DFT results

alpha-Al2O3 (R-3c), Cl on O's site next to a vacancy of Al, charge -1, spin 1/2, about C1 symmetry, nucleus: Al with 6 O at 1.85 to 1.97 Å, 3.01 Å from the atom with the most spin
functional: HSE06
remark: the isotropic part lacks core polarization
smallest-magnitude principal component of A(²⁷Al): -1.23 MHz
intermediate-magnitude principal component of A(²⁷Al): -3.08 MHz
largest-magnitude principal value of the ²⁷Al hyperfine tensor: -3.41 MHz